crystal; space group; system; functional; remark; result
RbRhS2; No. 160; -; HSE06; -; calculated minimum direct band gap 2.426 eV
Hg6BeS2Se5; No. 160; -; GGA-PBEsol; -; B0 55 GPa
Ga4CO4; No. 82; -; GGA-PBEsol; without LO-TO splitting; maximum zone-center phonon frequency (no LO-TO splitting) 760 cm^-1
Sc2Se2O6ClF; Pm; -; r²SCAN; -; "hole effective mass mh* harmonically averaged over directions 3.402 m_0; highest Γ-point phonon frequency of the simulation cell 881.8 cm^-1"
BSeCl; No. 38; uniaxial strain ε = +2% along [010]; rVV10; without LO-TO splitting; maximum zone-center phonon frequency (no LO-TO splitting) 945 cm^-1
Ca2SnSe3; P-3m1; -; LDA; -; electron effective mass m* 0.22 m_0
Sr2BiSbO6; C2/m; -; GGA-PBEsol; doubtful; hole effective mass mh* harmonically averaged over directions 1.123 m_0
Li3SbTe4; No. 121; -; r²SCAN; -; V/N 32.4 A^3/atom